First-principles data

[HSE12s+SOC] Br6 Hg2 Na1 Rb1 (space group R-3): computed minimum direct band gap = 3.298 eV